Computed values

crystal & symmetry & case & method & result \\
\hline
KCuTe2 & P4/nmm & - & r2SCAN+rVV10 & bulk modulus 31 GPa \\
Bi2TiO5 & Cmc21 & (100) surface & DFT (r2SCAN) & surface energy 0.75 J/m2 \\
Ni3 Sb4 Th3 & No. 220 & - & HSE06+D3 & formation energy -1.20 eV/atom \\
LaNi3In2 & P-62m & - & DFT (r2SCAN) & volume 18.0 Å³/atom \\
baria (BaO) & No. 216 & - & DFT (r2SCAN) & volume 26.0 Å³/atom \\
Ag2IF·H2O & P21 & - & r2SCAN+D4 & bulk modulus 33 GPa \\
Ba17 Ca9 O27 Sr1 & No. 156 & - & PBE0 & magnetic moment 0.00 μB/atom \\
(11-21) Ho1 In1 Pt1 surface & No. 189 & - & DFT (r2SCAN) & surface energy 1.19 J/m2 \\
Ag2CdO4 & I41/a & - & DFT (r2SCAN) & bulk modulus 123 GPa \\
(210) Ga3 Ru1 Tb1 surface & No. 221 & - & DFT (r2SCAN) & surface energy 1.56 J/m2 \\
Ba7SrW8N24 & P1 & - & hybrid DFT (HSE06) & formation energy -0.59 eV/atom \\
KIn2Bi3 & P-421m & - & r2SCAN+rVV10 & elongation of the equilibrium shape 1.07; flatness of the equilibrium shape 1; share of the equilibrium shape on its main form of face 42 %; mean surface energy of the equilibrium shape 0.427 J/m²; formation energy of a 5 nm particle -0.103 eV per atom; sphericity of the equilibrium shape 0.96 \\
Al7 Cu1 O32 Ru8 & No. 2 & - & DFT (r2SCAN) & shear modulus 109 GPa; Young's modulus 283 GPa \\
V40C16Cl & P1 & no spin & DFT (r2SCAN) & formation energy -0.41 eV/atom \\
(114) In3 Nb1 Rh4 surface & No. 139 & - & DFT (r2SCAN) & adsorption energy of O by r2SCAN -0.79 eV; adsorption energy of CO by r2SCAN -1.72 eV; adsorption energy of O less that of CO by r2SCAN 0.925 eV \\
(011) Si4 Y3 Zn4 surface & No. 71 & - & DFT (r2SCAN) & surface energy 0.99 J/m2 \\